{"compound": "bare W(110) against amorphous Si3N4 having 4.3 NH2 and 4.3 NH sites per nm²", "system": "initial uptake of AlCl3 after the inhibitor aniline (100 Pa; a full layer wherever it stays), p_precursor = 10 Pa", "method": "transition-state theory on r²SCAN+rVV10 (no better than guessing on published processes)", "remark": "this method missed its lab check on sticking probabilities; first steps on ideal surfaces, not a film's selectivity; one patch of a glass that a learned potential made; the slab has a lower form; this approach missed its lab check on selectivity; uptake on Si3N4 may be too high; uptake on W(110) may be too high", "log10 of the uptake rate on W(110) over that on Si3N4 (150 °C)": 0.0, "log10 of the uptake rate on W(110) over that on Si3N4 (250 °C)": 0.0, "log10 of the uptake rate on W(110) over that on Si3N4 (350 °C)": 0.0}